GaBNP in P3m1, at 2 GPa; PET-MAD-S 1.6 (machine-learned potential); atomic volume: 12 Å³ per atom
RbAcSeTe in R3m; optB88-vdW; calculated smallest direct gap: 2.292 eV
Au2AsPO8 in C2, No. 5, +2.4% [010] uniaxial strain; DFT (r2SCAN) (remark: doubtful: two programs disagree under PBEsol); calculated smallest direct gap: 2.310 eV
TiTaCu in P4/nmm, No. 129; optPBE-vdW; DOS within ~0.2 eV of EF: 0.968 states/eV per atom
CaCoGeSi2 in I4mm; DFT (PBEsol); atomic volume: 16 Å³ per atom
ordered FrCl0.25Br0.75 in Pm-3m, No. 221; hybrid DFT (HSE06); formation energy per atom: -1.9 eV atom⁻¹
ZrNiSi in P63mc, No. 186; PET-OMat-S (machine-learned potential); bulk modulus: 150 GPa
rock-salt barium oxide, +0.5% (110) biaxial strain; hybrid DFT (HSE06); calculated density: 5.987 g cm⁻³; average nearest-neighbor distance: 2.766 angstrom; shortest O–neighbor distance in the first coordination shell: 2.766 angstrom; longest O bond length in the first coordination shell: 2.778 angstrom; (110) out-of-plane strain: -0.350 %; vs measured: unstrained BaO (rock salt, Fm-3m): density = 5.992 g/cm³ (298 K, X-ray density)
Mo2CuAl in I4/mmm, No. 139; BLYP; DOS within ~0.2 eV of EF: 0.573 states/eV per atom; mean carrier speed at the Fermi energy: 5.130 10⁵ m/s
ordered Al0.5In0.5S in R-3m, No. 166; MACE-MPA-0 (machine-learned potential); bulk modulus: 52 GPa
TiIrAl3 in P3m1, No. 156; DFT (PBEsol) (remark: without LO-TO splitting); top zone-centre optical mode: 404 cm-1
CaScLi2Ga2 in P-3m1, +3% biaxial strain in the (0001) plane; DFT (r2SCAN); atomic volume: 22 Å³ per atom
Al5N2P3 in R3m, No. 160; HSE03; lowest zone-center optical phonon frequency (negative if imaginary): 77.71 cm-1
RhCo3Pt2 in P2/m, No. 10; WC; DOS within ~0.2 eV of EF: 1.338 states/eV per atom; spin polarization near the Fermi level: -35.25 %; highest spin magnetic moment among all atomic sites: 1.801 Bohr magnetons
CuHg2InSe4 in I-4, No. 82, +0.5% (001) biaxial strain; SevenNet-0 (machine-learned potential); lowest zone-center optical phonon frequency (negative if imaginary): 25.22 cm-1
Mg3Zn3S2Te3Se in Cm, -1% uniaxial strain along [010]; DFT (PBEsol); low-frequency dielectric constant: 9